formula, space group, case, theory, remark, result
indium phosphide InP, "F-43m, no. 216", "under equibiaxial tensile strain in the (110) plane, relaxed along the normal", HSE06 on r²SCAN geometries, not checked against measurements, theoretical biaxial strength estimated at the peak-stress strain from r2SCAN 12.0 GPa
SOCl + O⁻ channel of DEA to gaseous SO2Cl, -, -, ωB97M-V//ωB97X-D3(BJ), not checked against measurements, thermodynamic threshold (T = 0 K) 2.10 eV